Computed values

With ωB97X-D3(BJ), we obtain for gaseous WOCl4⁺ (doublet, cation of: tetrachlorooxotungsten) a ZPVE of 0.250 eV, a min. harmonic vib. freq. of 56 cm^-1 and a maximum harmonic vibrational wavenumber of 1146 cm^-1.

Calculations on dissociative electron ionisation of an isolated SrF molecule (products: Sr, F⁺, 2 e⁻) with r²SCAN-D4//ωB97X-D3(BJ) (remark: not checked against measurements) yield a thermodynamic threshold (T = 0 K) of 23.39 eV.

With r²SCAN+rVV10, we obtain for planar-constrained hexagonal h-AlN with 8.33% of the cations replaced by Zn and 8.33% by Si (pinned to the wurtzite polymorph's (0001) surface mesh, biaxial in-plane strain of +3%, cation disorder from a single Al40Zn4Si4N48 SQS) a cell volume divided by the number of cation sites of 18.98 Å³, a lattice parameter ratio c/a of 1.346 and an average in-plane normal stress, (σ1 + σ2)/2, tension positive of -13.6 GPa.

Calculations on the reaction CCHCHCCCHO* + O* → CCHCHCCCO* + OH* on the Mo(111) surface with RPBE//rev-vdW-DF2 yield a transition-state energy relative to the separately adsorbed reactants of 1.18 eV.

With rev-vdW-DF2, we obtain for Co(tmeda)(C2H4)Cl adsorbed on Al/Co-terminated CoAl(110) (tmeda: tetramethylethylenediamine) (remark: a pose with a barely broken bond is lower; some starts fell apart, so it may be short-lived) a nearest surface Co distance from adsorbate Cl of 2.34 Å, a nearest surface Al distance from adsorbate Cl of 2.65 Å, a d_max(C-H) within the adsorbate of 1.16 Å, a r(Co–C) within the adsorbate of 2.04 Å, a length of the longest C-C bond within the adsorbed species of 1.52 Å and a r(Co–H) within the adsorbate of 1.74 Å.

With PBEsol at r²SCAN's lattice, we obtain for As on Si's site next to interstitial O in 4H-SiC (space group P63mc) (4H polytype, charge -1, Cs symmetry) an average distance between the defect O atom and 3 neighboring Si atoms of 1.745 Å.

With PBE0-D3(BJ)//ωB97X-D3(BJ), we obtain for the gas-phase ligand exchange Sn(N(CH3)2)4 + AlH3 → SnH(N(CH3)2)3 + AlH2(N(CH3)2) (remark: not checked against measurements) a ΔH_rxn at 298 K of -97.9 kJ mol⁻¹.

Calculations on gaseous Zr(NMe2)4(PH3) with PBE0-D3(BJ) yield a Zr-N bond length (central atom to ligand) of 2.059 Å, a Zr-P bond length (central atom to ligand) of 3.021 Å, an intrinsic atomic orbital partial charge on the central zirconium of 1.33 e and a q_Bader(Zr), central atom of 2.40 e.

Calculations on a single silicon atom adsorbed on the Si/Ta-terminated (11-20) facet of TaSi2 in the C40 structure (without reconstruction, thermodynamically most stable termination) with DFT-r2SCAN (remark: not checked against measurements; this ideal face wouldn't be stable in equilibrium) yield a Vineyard pre-exponential factor of the jump rate along [001] of 25 THz and an imaginary frequency at the top of the migration barrier along [001], given as a positive number of 3.3 THz.

Calculations on N interstitial migration in zinc oxide (path: the lowest for long-range travel, charge +1) with DFT-HSE06 (remark: not checked against measurements) yield a migration barrier Em of 3.21 eV.

Calculations on an O atom (in C12H27HfO3; bonded to C and Hf; accepting an H bond from O; O-C 1.42 Å, O-Hf 2.00 Å; one of 2 alike) of the adsorbed product of the step O-H* + Hf(OtBu)4 → O-Hf(OtBu)3* + tBuOH on hydroxylated alpha-phase Al2O3 (0001) with 15.3 × 10¹⁴ bridging OH groups per cm² (adsorbed at an areal density of 0.73/nm²) with r²SCAN ΔSCF on r²SCAN+rVV10 geometries (remark: its lab check passed, but had no case like this; the product may have lower forms) yield an O 1s binding energy (referenced to the vacuum level of the adsorbate-free surface, calibrated to one measured line) of 534.77 eV, an O 1s relative binding energy (substrate line set to zero) of 0.53 eV, an O 1s initial-state shift vs. the substrate line of 0.63 eV and a core-hole screening contribution to the O 1s BE shift relative to the substrate signal of -0.10 eV.

Calculations on O trapped at a vacancy of Si in TiSi2 (space group Fddd) (O next to 1 Si and 2 Ti) with DFT-r2SCAN yield a Bader charge on O of -1.47 e and an oxygen atomic volume V from Bader partitioning of 11.4 Å³.